Simulation summary

Task: estimate the r²SCAN+rVV10 result for CuCrO2(1-102) with a NdSe(100) overlayer.
Answer: minimum distance across the interface d_min 2.43 Å and interface dipole -1.07 eV

Q: What does r²SCAN+rVV10 give for InPO4(112) with an Al(110) overlayer?
A: The minimum distance across the interface d_min is 1.78 Å and the interface dipole is -1.12 eV.

Task: estimate the r²SCAN+rVV10 result for trigonal La2O3(0001) with a PrB6(111) overlayer, coincidence cell 2.
Answer: minimum distance across the interface d_min 1.54 Å and interface dipole 1.08 eV

Task: estimate the r²SCAN+rVV10 result for P21/m MoTe2(001) on R-3c AlF3(11-20).
Answer: minimum distance across the interface d_min 3.12 Å and interface dipole -0.0574 eV

Q: What does r²SCAN+rVV10 give for Fm-3m Al(110) on Pm-3m TlBr(110)?
A: The minimum distance across the interface d_min is 2.56 Å and the interface dipole is 0.317 eV.

Task: estimate the r²SCAN+rVV10 result for HgCdO2(010) with a Ta2C(01-11) overlayer.
Answer: minimum distance across the interface d_min 1.96 Å and interface dipole 0.627 eV

Task: estimate the r²SCAN+rVV10 result for RbCaF3(100) with a cubic TaN(100) overlayer.
Answer: minimum distance across the interface d_min 2.27 Å and interface dipole 2.90 eV

Q: What does r²SCAN+rVV10 give for Pbcn FeAl3Si2(001) on P4/nmm LaOBr(001)?
A: The minimum distance across the interface d_min is 3.01 Å and the interface dipole is 0.468 eV.